CaRuGa2 [Pnma] by MACE-MPA-0 (machine-learned potential) (remark: without LO-TO splitting) → top optical phonon 230 cm-1
ordered Na$_{0.5}$Li$_{0.5}$BC [#25] by HSEsol → shear modulus (Hill average) 111.9 GPa, Young's modulus (Hill average) 270.2 GPa, energy of mixing from NaBC and LiBC in the P-6m2 structure 37.43 meV/atom, Poisson's ratio (Hill average) 0.207, longitudinal speed of sound in a polycrystal 11.14 km/s, transverse speed of sound in a polycrystal 6.770 km/s
Pd7Al3 [C2/m] by MEAM (force field) → shear modulus (Hill average) 55.50 GPa, Young's modulus (Hill average) 150.2 GPa, Poisson's ratio (Hill average) 0.353, longitudinal speed of sound in a polycrystal 4.963 km/s, transverse speed of sound in a polycrystal 2.362 km/s, elastic Debye temperature 329.9 K
Hf$_2$ZrAl [#123], neutral Hf$_{\mathrm{Zr}}$ defect, 32 atoms/cell by r2SCAN+SOC → density of states within about 0.4 eV of the Fermi level 0.784 states/eV per atom
Ca$_3$RuFe$_2$O$_9$ [#164] by HSEsol → net moment 0.8 μB/atom
C2BiO3 [C2/m], neutral O vacancy (1-fold site), 36-atom cell by DSH → calculated widest gap near the Fermi level 3.923 eV, calculated gap between filled and empty levels 3.923 eV
Au$_2$Ga$_2$Sn [#194] by r²SCAN → density of states within about 0.2 eV of the Fermi level 0.329 states/eV per atom
TiTaNb$_2$C$_3$ [#160] by GGA-PBEsol → bulk modulus 259 GPa
Ca$_2$In$_4$O$_7$N [#8], near pair by HSE06 (remark: doubtful) → calculated widest gap near the Fermi level 1.481 eV
Ni$_4$Cu [#12] by GGA-PBEsol (remark: doubtful: it relaxed to a cell whose proportions differ from the given one's by over 8%) → volume 11 Å³/atom
A15 Cr$_3$Ge, Mg$_{\mathrm{Ge}}$ defect, 1-in-8 replacement by LDA → substitution energy 2.6 eV
SrPdAu$_4$ [#187], neutral Pd$_{\mathrm{Au}}$ defect (8-fold site), 36 atoms/cell by vdW-DF3-opt2 (remark: doubtful) → density of states within about 0.4 eV of the Fermi level 0.250 states/eV per atom